DFT results

Task: estimate the rev-vdW-DF2 result for cyclo[CCCHCHCH] adsorbed on Si-terminated ZrSi2(021) (axes c < a < b) (remark: this method missed its lab check).
Answer: formation energy (against CH4(g) and H2(g)) 5.29 eV

Q: What does r²SCAN+rVV10 give for a single Cu adatom on Cu(111) with Ga in a quarter of its top layer (remark: the added element's arrangement is assumed)?
A: The distance to the nearest Cu atom (at its lowest site) is 2.36 Å, the height above the clean surface's outermost atom (at its lowest site) is 1.66 Å, the Bader charge (at its lowest site) is 0.06 e and the magnitude of its Hirshfeld spin moment (at its lowest site) is 0.00 μB.

Q: What does optB88-vdW//rev-vdW-DF2 give for the elementary step SiHCl2* → SiHCl* + Cl* on the Si-terminated (210) surface of TiSi (cell with b < c < a) (remark: the same calculation in rev-vdW-DF2 missed its lab check)?
A: The activation barrier from the adsorbed reactant is 0.13 eV.

Q: What does r²SCAN+rVV10 on rescaled rev-vdW-DF2 geometries give for substitutional Sb at a lattice site 4.5 Å below the stepped Rh(211) surface (remark: the same calculation in rev-vdW-DF2 missed its lab check on pure metals; the slab may have a lower magnetic state)?
A: The substitution energy (Sb taken from gaseous SbH3 minus 3/2 H2, Rh returned to solid Rh) is -1.66 eV.

Task: estimate the r2SCAN result for the N_O defect in amorphous InGaZnO4 with a low mass density of 5.53 g cm⁻³ (mean over sites, Fermi level at the conduction band minimum, against ½N2 and ½O2) (remark: a learned potential made the glass; not checked against measurements, and a related check on crystals missed).
Answer: formation energy (charge +1) 5.34 eV and formation energy (charge -1) 3.99 eV

Task: estimate the ωB97M-V//ωB97X-D3(BJ) result for gaseous LiI (name: lithium iodide) (remark: not checked against measurements).
Answer: vertical ionization energy 8.38 eV, adiabatic ionization energy 8.16 eV, vertical electron affinity 0.51 eV, adiabatic electron affinity 0.58 eV and anion vertical detachment energy 0.60 eV

Task: estimate the r²SCAN+rVV10 on rescaled rev-vdW-DF2 geometries result for ruthenium replacing one cobalt atom in the outermost layer of the (110) surface of CoSi2 terminated by cobalt and silicon (remark: the same calculation in rev-vdW-DF2 missed its lab check on pure metals).
Answer: substitution energy (Ru taken from solid Ru, Co returned to ferromagnetic solid Co) -0.28 eV and segregation energy (from the like site 3.8 Å deep, negative if this site is favored) -0.99 eV

Task: estimate the PBE0-D3(BJ) result for gaseous BaMe2.
Answer: dipole moment 6.71 D, HOMO energy -4.89 eV, computed HOMO-LUMO gap 3.57 eV, zero-point energy 167.3 kJ/mol, standard entropy at 298 K 359 J/(mol K) and harmonic wavenumber of the strongest infrared band 328 cm-1

Q: What does r²SCAN+rVV10 give for monoclinic ZrO2, space group P21/c, anion-doped with nitrogen (3.12% of anion sites) and containing 1.56% compensating oxygen vacancies (clamped to the polar phase's (111) plane at 0% biaxial strain, in its own lowest orientation, Zr32O61N2 cell) (remark: the monoclinic phase is strongly distorted)?
A: The mean Born effective charge of Zr is 5.33 e, the mean Born effective charge of N is -3.25 e and the mean Born effective charge of O is -2.69 e.

Task: estimate the ωB97M-V//ωB97X-D3(BJ) result for gaseous BH3(SMe2) (name: (dimethyl sulfide)trihydridoboron).
Answer: change in the cation's energy on relaxing from the neutral's geometry -0.96 eV

Q: What does r2SCAN give for O vacancy in the vicinity of the a-InGa3Zn2O8/a-Al2O3 interface (2.6 Å into the amorphous InGa3Zn2O8 from interface 1, total charge +2, reaction: H in the O vacancy + H on a nearby anion → the vacancy + H2) (remark: one path at one site in one model; may include a change elsewhere in the stack; not checked against measurements)?
A: The forward barrier is 0.65 eV, the reverse barrier is 0.15 eV and the reaction energy (final less initial state) is 0.50 eV.

Q: What does CCSD(T)//ωB97X-D3(BJ) give for ion-pair dissociation of gaseous CoCl into Co⁺ and Cl⁻ by electron impact (remark: not checked against measurements; spin-contaminated)?
A: The thermochemical threshold energy at 0 K is 7.82 eV.

Task: estimate the binary-encounter-Bethe (BEB) theory on Hartree-Fock orbitals with an ωB97M-V threshold result for gaseous Ir(MeCp)(C4H6) (name: (butadiene)(methylcyclopentadienyl)iridium) (remark: not checked against measurements; Hartree-Fock's electronic state may differ from DFT's).
Answer: peak total electron-impact ionization cross section 29.1 Å² and electron energy at the peak of the ionization cross section 74 eV

Q: What does ωB97M-V//ωB97X-D3(BJ) give for loss of Br⁻ from gaseous PbBr⁻ leaving a neutral Pb atom (remark: not checked against measurements; an atom's spin-orbit lowering may be too small)?
A: The dissociation energy at 0 K is 0.78 eV.

Task: estimate the r²SCAN+rVV10 result for HCl adsorbed on fluorinated hexagonal La2O3(0001), with 15.0 F per nm² (coverage 0.83 per nm², intact) (remark: not checked against measurements; one of several forms of this termination; the surface is metastable, as it has a lower form; at best metastable, as a reacted form is lower in r2SCAN+rVV10).
Answer: adsorption energy (negative if bound) -0.43 eV

Q: What does r²SCAN-D4//PBE0-D3(BJ) give for the gas-phase reaction TaCl(NH2)4 → TaCl(NH2)3 + NH2 (remark: not checked against measurements)?
A: The bond dissociation enthalpy at 298 K is 354.2 kJ/mol.

Task: estimate the DLPNO-CCSD(T)/CBS//B3LYP-D4 plus ωB97M-V/SMD solvation result for the breaking of the silicon-hydrogen bond in SiH2(GeH3)-H (a molecular model of SiGe) by the F⁻ ion in water (3 further explicit waters, etchant at 1 mol/L, associative path) (remark: this method missed its lab check).
Answer: Gibbs energy barrier at 25 °C (largest rise from the reactants or any minimum reached first) 124.5 kJ/mol and log10 of the Eyring rate per bond in s⁻¹ (25 °C, 1 mol/L of etchant) -9.0

Task: estimate the r²SCAN+rVV10 result for a surface N atom (bonded to 3 Al, and to Si of the adsorbate; 0.2 Å above the adsorbate-free surface's top heavy atom) beside reacted SiMe4 (split into C3H9Si (on Al and N) and CH3 (on Al)) on bare, unpassivated (10-10) AlN (coverage 1.08 per nm²) (remark: other products may be lower).
Answer: shortest bond length N-Al 1.93 Å, longest bond length N-Al 1.99 Å and bond length N-Si (to the adsorbate) 1.76 Å

Task: estimate the rev-vdW-DF2 result for SiH3N(C(CH3)(NCH3))(CH3)(ads) on Ni2Si(100) with Ni surface termination (δ phase, axis convention b < a < c) (remark: this method missed its lab check; some starts fell apart, so it may be short-lived).
Answer: adsorption energy (negative if bound) -2.82 eV and formation energy (against CH4(g), NH3(g), SiH4(g) and H2(g)) 1.45 eV

Task: estimate the r²SCAN ΔSCF on r²SCAN+rVV10 geometries result for a Br atom (bonded to 2 Ru and Al of the surface; one of 2 alike) of reacted SiBr4 (split into BrSi (on Ru), 2 × Br (on Al and Ru) and Br (on Ru)) on bare RuAl(110) (coverage 1.00 per nm²) (remark: not checked against measurements; other products may be lower).
Answer: core-level Br 3d5/2 binding-energy shift (relative to Br bonded to Si in gaseous SiBr4, after adding the adsorbate-free surface's work function) -2.77 eV, initial-state part of the Br 3d5/2 shift (relative to Br bonded to Si in gaseous SiBr4, after adding the adsorbate-free surface's work function) 0.17 eV and final-state (screening) part of the Br 3d5/2 shift (relative to Br bonded to Si in gaseous SiBr4, after adding the adsorbate-free surface's work function) -2.94 eV

Task: estimate the B3LYP-D4/C-PCM with no outer waters result for [Cu(C2H3N3)(H2O)2]+ (solvent: water) (T-shaped, singlet, ligand bound by 1 ring N, protonated at ring N; ligand, in any protonation state: 1,2,3-triazole).
Answer: highest harmonic wavenumber 3820 cm-1

Q: What does PBEsol on HSE06 geometries give for V(Si)–Ti(Si) in 4H-silicon carbide (P63mc) (4H polytype, charge -3, spin 1/2, on the hexagonal site of Si and the quasi-cubic site of Si, about C1 symmetry, nucleus: C with 4 Si at 1.88 to 1.91 Å, 2.92 Å from the atom with the most spin)?
A: The isotropic ¹³C hyperfine coupling a is 14.6 MHz, the axial ¹³C hyperfine coupling b (A∥ = a + 2b) is 3.43 MHz and the net spin on the atom (in its Voronoi cell) is 0.033 electrons.

Q: What does r2SCAN give for the (311) face of cubic TiC (titanium carbide) (Fm-3m) (15.7 Å slab, relaxed in the 1×1 cell, cut between atomic planes 0.65 Å apart, with C outermost on one side and Ti on the other, on the side cut with C outermost, for the C atom 0.43 Å below the outermost atom) (remark: may depend on the slab's thickness; r2SCAN probably overstates the clean faces' magnetism)?
A: The outward displacement from the bulk site is 0.50 Å, the lateral displacement from the bulk site is 0.08 Å, the Bader charge is -1.27 e, the shortest C-C distance is 1.356 Å and the atomic magnetic moment is 0.00 μB.

Task: estimate the ωB97M-V//ωB97X-D3(BJ) result for the gas-phase dissociative ionization e⁻ + ZnEt(nBu) → Zn(nBu) + C2H5⁺ + 2 e⁻ (remark: not checked against measurements).
Answer: thermochemical threshold energy at 0 K 10.85 eV

Q: What does r²SCAN+rVV10 give for NaCl-type MgO with 1 Ca substituted for Mg per 16 formula units (stress-free) (remark: not checked against measurements)?
A: The energy relative to 0.937 rock-salt MgO + 0.063 rock-salt CaO is 64.2 meV per formula unit.

Task: estimate the transition-state theory on CCSD(T)//ωB97M-V result for the gas-phase reaction NbH5 + NH3 → NbH4(NH2) + H2 (remark: not checked against measurements; the reactants first form a complex; the barrier from the reactants' complex may be much higher; at the collision or kT/h limit).
Answer: log10 of the rate per molecule in s⁻¹ under 100 Pa of the co-reactant (200 °C) 7.0

Q: What does r2SCAN give for an O atom (bonded to 2 In and 2 Ga; 3.59 Å from the defect) at an O vacancy holding one H (charge +1; as H on metal; the missing O was bonded to 3 In and 1 Ga; nearest metals Ga at 1.8 Å, In at 2.3 Å, In at 2.4 Å, In at 2.8 Å and In at 3.7 Å) in amorphous In-Ga oxide (In:Ga = 3:1) (remark: not checked against measurements; a learned potential made the glass; without the cell's charged background, about 0.2 eV higher per unit of positive charge; with the core hole its sign may differ)?
A: The initial-state O 1s binding-energy shift (relative to its element's mean in the defect-free film) is 0.04 eV and the initial-state O 1s binding-energy shift (relative to the same atom without the defect) is 0.03 eV.

Task: estimate the HSE06 on r²SCAN geometries result for a Zn atom (neighbours O at 1.95, 1.96, 1.97 and 2.07 Å; nearest metal Zn at 2.93 Å; 2.36 Å from the defect) at an O vacancy (charge +2; the missing O was bonded to 2 In and 2 Zn; nearest metals In at 2.2 Å, Zn at 2.3 Å, Zn at 2.4 Å, In at 2.5 Å and In at 3.4 Å) in non-crystalline In–Ga–Zn oxide with [In]:[Ga]:[Zn] = 4:2:3 (remark: such values missed their lab check; a learned potential made the glass).
Answer: quadrupole coupling C_Q of ⁶⁷Zn 37.5 MHz and field-gradient asymmetry η 0.10

Q: What does HISS give for V_O near the interface of m-HfO2 (001) over amorphous SiO2 (0.2 Å into the monoclinic HfO2 from interface 1, total charge +2, reaction: H in the O vacancy + H on a nearby anion → the vacancy + H2) (remark: one path at one site in one model; the bonds that change differ from those named; may include a change elsewhere in the stack; not checked against measurements)?
A: The reaction energy (final less initial state) is -1.58 eV.

Task: estimate the RPBE result for the Σ59 (3 3 10)[1-10] symmetric tilt grain boundary in bcc W (remark: the same calculation in r2SCAN missed its lab check).
Answer: grain boundary energy 2.473 J/m²

Q: What does r²SCAN+rVV10 give for N2H4 adsorbed on Si(111), with one CH3 on each top Si atom (coverage 0.87 per nm², intact) (remark: not checked against measurements)?
A: The adsorption energy (negative if bound) is -0.22 eV.

Q: What does B2GP-PLYP-D3(BJ)//ωB97X-D3(BJ) give for the gas-phase ion-pair formation e⁻ + C2F5CN → CF3CFCN⁺ + F⁻ + e⁻ (parent molecule: pentafluoropropionitrile) (remark: not checked against measurements)?
A: The thermochemical threshold energy at 0 K is 11.32 eV.